Simulation summary

Formula & Space group & Case & Theory & Remark & Result \\
\hline
FePtCu & Imm2 & neutral Pt vacancy, 27-atom cell & r2SCAN & - & average outward displacement of the defect's nearest neighbors -0.053 angstrom; largest host-atom relaxation distance 0.072 angstrom \\
IrAsTe & P2₁/c, no. 14 & neutral iridium vacancy, 24-atom cell & WC & - & calculated occupied-unoccupied gap 0.000 eV \\
RaPo₃ & P4/mbm, no. 127 & arsenic-for-polonium substitution (6-fold site), 1 in 24 & PBEsol & doubtful & total spin moment per cell 0.244 Bohr magnetons; highest spin moment of any atom 0.051 Bohr magnetons \\
Ti₃Pt₂NiGe₃ & P3m1, no. 156 & - & HSE06 & - & electron effective mass m* 1.45 m_0 \\